With r2SCAN, we obtain for the (010) surface of Ca2Ir2InSn3 in Cm (4.3 Å film) an average DOS within approximately ±0.2 eV of the Fermi level of 0.557 states/eV per atom. With SCAN+rVV10, we obtain for MgZn₅S₅Se in R3m, no. 160 a theoretical largest eigenvalue gap in the neighborhood of the Fermi level of 2.045 eV and a theoretical energy of the lowest unoccupied state relative to the highest occupied state of 2.045 eV. Calculations on Ti4Cu3Ag3 in Amm2 with r2SCAN (remark: not the ground state) yield a mean atomic volume of 15.5 Å³/atom. Calculations on the (110) face of NbPd₂ in I4/mmm, no. 139 (film 4.7 angstroms in thickness) with HSEsol yield an average DOS within approximately ±0.2 eV of the Fermi level of 0.647 states/eV per atom. With PBEsol, we obtain for δ′-strontium metasilicate a theoretical largest eigenvalue gap in the neighborhood of the Fermi level of 4.712 eV and a theoretical energy of the lowest unoccupied state relative to the highest occupied state of 4.712 eV. Calculations on the (001) surface of TiVO4 in C2/m (18.5 Å film) with AM05 (remark: doubtful: it includes the strain energy of another functional's geometry) yield a surface energy σ of 0.73 J m⁻². With LDA, we obtain for ScMnSi in P4/nmm, no. 129 an average DOS within approximately ±0.2 eV of the Fermi level of 0.757 states/eV per atom, a spin polarisation in the vicinity of the Fermi level of -19.32 % and a largest atomic spin magnetic moment of 2.159 μB. Calculations on a neutral Zr antisite on the Cu site (Zr_{Cu}) in Zr₄CuP in P4/mcc, no. 124 (24-atom host supercell) with r2SCAN yield an average DOS within approximately ±0.4 eV of the Fermi level of 0.789 states/eV per atom. Calculations on the (101) face of Sc₅Zn₄Al in P4/mmm, no. 123 (film 9.7 angstroms in thickness) with r²SCAN+rVV10 yield a surface energy σ of 1.82 J m⁻². With TASK, we obtain for a neutral Al vacancy (site 2 of 3) in Ba2MgGa3Al4 in P-4m2 (30-atom cell) an average DOS within approximately ±0.4 eV of the Fermi level of 0.234 states/eV per atom. Calculations on CrZn₇Ir in Imm2, no. 44 with LDA yield a magnetization M of 0.31 μ_B/atom. Calculations on NaAg3ZrS4 in P-43m with r²SCAN+rVV10 yield a theoretical VBM–CBM gap of 1.72 eV.